Simulation summary

r²SCAN+rVV10 run on trisilylamine adsorbed on clean In0.5Ga0.5As(110), coverage 0.69 per nm², intact (remark: the alloy is an ordered stand-in) finished: minimum H-Ga distance between adsorbate H and surface Ga = 2.08 angstrom, largest Δd(Si-H) on adsorption = 0.032 angstrom, largest Δd(Si-N) on adsorption = 0.020 angstrom